DFT results

Formula  Symmetry  System  Functional  Remark  Result  experiment
amorphous In-Ga-Zn oxide (In:Ga:Zn = 2:1:2)  -  O atom (bonded to 2 In and 2 Zn; 3.61 Å from the defect) at an O vacancy (charge 0; the missing O was bonded to 3 In; nearest metals In at 1.8 Å, In at 1.9 Å, In at 2.5 Å, In at 3.2 Å and Zn at 3.5 Å)  r2SCAN meta-GGA  such values missed their lab check; a learned potential made the glass  C_Q (e²qQ/h) of ¹⁷O 2.83 MHz; quadrupole asymmetry parameter η 0.28  -
NiSi(010) (clean surface, Pnma indexing, b = shortest axis)  -  Si atom (in SiH3; bonded to 3 H, and to 2 Ni and Si of the surface) of reacted SiH3Cl (split into SiH3 (on Ni and Si) and Cl (on Si)), coverage 0.89 per nm²  r²SCAN on r²SCAN+rVV10 geometries  the thin slab distorts; the surface is metastable, as it has a lower form; other products may be lower  ground-state partial charge on Si from Bader analysis 1.63 e; Bader charge of Si with the core hole (hole charge included) 0.40 e; Bader electrons gained by the adsorbate upon core-hole creation (overestimates the charge transfer) 1.21  -
OH-terminated amorphous Al<sub>2</sub>O<sub>3</sub> (7.2 OH nm⁻²)  -  reaction O-H* + WCl5 → O-WCl4* + HCl at a full inhibitor layer of aniline (bound by aniline + OH* → C6H6N* + H2O; 4.5 per nm²), less one molecule per cell,, 1.11 nm² cell, gas at 10 Pa  transition-state theory on HSE06-D3(BJ)//r²SCAN+rVV10  not checked against measurements; a surface atom is drawn up, over an unknown barrier; an unconfirmed saddle; one patch of a glass that a learned potential made; the slab has a lower form; with estimated vibrations  log10(k/s⁻¹) from the adsorbed state at 400 °C -2.0  -
single Bi atom on freestanding graphene containing a V6 pore (one missing hexagon)  -  -  HSE06+rVV10 on r²SCAN+rVV10 geometries  not checked against measurements; the top is a crossing of two electronic states; assumes that the spin changes freely; leaving the opening costs more  E<sub>b</sub> for penetration through the sheet, from the landing site 0.19 eV  -
α-cristobalite SiO<sub>2</sub>(101) surface with 4.9 single silanol groups per nm²  -  C atom (in C13H17HfO; bonded to H, 2 C and Hf; one of 8 alike) of the adsorbed product of the step O-H* + Hf(MeCp)2Me(OMe) → O-Hf(MeCp)2(OMe)* + CH4, coverage 0.61 per nm²  PBEsol ΔSCF on r²SCAN+rVV10 geometries  not checked against measurements; the product may have lower forms  core-level C 1s binding-energy shift (relative to C bonded to H, 2 C and Hf in gaseous Hf(MeCp)2Me(OMe), 1.42, 1.42 and 2.50 Å from its heavy neighbours) 0.31 eV  -
amorphous In-Zn oxide (In:Zn = 1:1)  -  O atom (bonded to 2 In and 1 Zn; 1.80 Å from the defect) at an O vacancy holding one H (charge +1; as H on metal; the missing O was bonded to 3 In and 1 Zn; nearest metals In at 2.0 Å, In at 2.3 Å, In at 2.5 Å, Zn at 2.6 Å and Zn at 2.6 Å)  HSE06 on r²SCAN geometries  such values missed their lab check; a learned potential made the glass  C_Q (e²qQ/h) of ¹⁷O 4.39 MHz  -
a-Ga<sub>2</sub>O<sub>3</sub>  -  O atom (neighbours Ga at 1.85 Å (which has 5 O), Ga at 1.94 Å (5 O), Ga at 2.00 Å (5 O)), defect-free, quenched sample 3, 1 eV broadening, energy scale calibrated to ZnO's measured peak  r²SCAN with a full core hole  not checked against measurements; a learned potential made the glass  absorption cross-section at the only O K-edge peak 1.40 Mb  -
Sc-substituted polar orthorhombic Hf<sub>0.5</sub>Zr<sub>0.5</sub>O<sub>2</sub> with Sc on 6.25% of cation sites and 1.56% of the O sites vacant to compensate it  -  (001) film at +2% biaxial strain, one quasi-random Hf15Zr15Sc2O63 cell  r²SCAN+rVV10  -  effective CN of Sc 6.0; average bond length of Sc 2.147 Å; effective CN of Hf 6.6; average bond length of Hf 2.141 Å; effective CN of Zr 6.5; average bond length of Zr 2.153 Å  -
4H-SiC  P6<sub>3</sub>mc  vacant C site complexed with a B-for-Si substitution, in its lowest form at each charge  DD-r²SCAN  not checked against measurements  minimum principal component of the elastic dipole tensor for q = 0 (positive = expansive) -22.1 eV; second-largest principal component of the elastic dipole tensor for charge state 0 (positive if the defect expands the lattice) -6.1 eV; largest principal value of the elastic dipole tensor in charge state 0 (positive for lattice expansion) 0.5 eV  -
gas-phase dissociative electron attachment e⁻ + GeCl3(NHMe) → GeCl2(NHMe) + Cl⁻  -  -  r²SCAN-D4//ωB97X-D3(BJ)  not checked against measurements  thermochemical threshold at 0 K 0.12 eV  -
Ni2Si  Pnma  (001) surface, outer planes as cut: Ni/Ni/Si/Ni at depths of 0.0/0.9/1.2/1.9 Å, axes: 5.0 × 3.7 × 7.0 Å  rev-vdW-DF2  not checked against measurements  WF 4.61 eV  Ni2Si (Pnma): work function 4.94 eV
Ru(0001) with 1.0×10¹⁴ cm⁻² F adsorbed on the terrace  -  etch step *RuOF2 + *F → RuOF3(g) (the Ru is an adatom, and takes F from the terrace), 1.01 nm² cell  rev-vdW-DF2//r²SCAN+rVV10  not checked against measurements; the open-shell product is less sure  overall barrier height with desorption, max(E<sub>j</sub> − E<sub>i</sub>) for state j after state i 4.74 eV  -